Calculations on the reaction BuSH → SBu* + H* (by S-H scission, opening one of the surface's Si-O bonds; BuSH = butanethiol) on F-terminated amorphous SiO2 (4.1 F nm⁻²) (1.45 nm² surface unit cell) with rev-vdW-DF2//r²SCAN+rVV10 (remark: r2SCAN+rVV10 missed its lab check on barriers; an unconfirmed saddle; one patch of a glass that a learned potential made; the slab has a lower form) yield a transition-state energy relative to the adsorbed state of 1.56 eV and a ΔE_TS (vs. separated reactants) of 1.00 eV. With HSE06-D3(BJ)//r²SCAN+rVV10, we obtain for the reaction SiH3CH3(g) + H* → SiH2CH3* + H2(g) (exchange with a surface group; the two bonds swap partners) at a surface Ge atom next to Si on 2×1-reconstructed silicon (001) surface passivated with hydrogen (2.36 nm² surface cell) (remark: not checked against measurements) a barrier height ΔE‡ referenced to the adsorbed reactant state of 2.05 eV, a transition state energy E_TS referenced to the non-interacting reactants of 1.70 eV and an overall energy barrier including desorption (largest rise from any state to a subsequent one) of 2.05 eV.